DFT results

| Crystal | System | Functional | Remark | Result |
|---|---|---|---|---|
| amorphous indium gallium zinc oxide with an atomic ratio of In:Ga:Zn = 2:1:3 | In atom (bonded to 5 O at 2.10 to 2.19 Å), defect-free, quenched sample 7 | LAK on r2SCAN geometries | such values missed their lab check, which had only other elements; a learned potential made the glass | ¹¹⁵In quadrupolar coupling constant C_Q 257 MHz |
| a-In-Zn-O (cation ratio In:Zn = 2:1) | In atom (bonded to 6 O; to 5 O without the defect; 2.61 Å from the defect) at interstitial H (charge -1; as a hydroxyl; nearest metals In at 2.6 Å, In at 2.8 Å, In at 2.8 Å, In at 2.8 Å and In at 3.2 Å) | r2SCAN meta-GGA | such values missed their lab check, which had only other elements; a learned potential made the glass; it may ionize in a larger cell; metals trap two of the electrons, and in HSE06 such forms are almost never as stable as charge +1; includes a lasting rearrangement of the glass | ¹¹⁵In quadrupolar coupling constant C_Q 261 MHz; asymmetry parameter of the nuclear quadrupole interaction 0.57 |